Simulation summary

r²SCAN on HSE06 geometries run on gallium nitride, Fe_Ga-Ca_Ga associate, charge +1, spin 5/2, about Cs symmetry, nucleus: Ga with 4 N at 1.92 to 1.97 Å, 5.29 Å from the atom with the most spin (remark: the ground state is unsure; the isotropic part lacks core polarization; in a test radical the isotropic part was over 25% off the all-electron value) finished: Fermi contact term for ⁶⁹Ga = -17.5 MHz, dipolar hyperfine coupling T(⁶⁹Ga) (A∥ = A_iso + 2T) = 0.55 MHz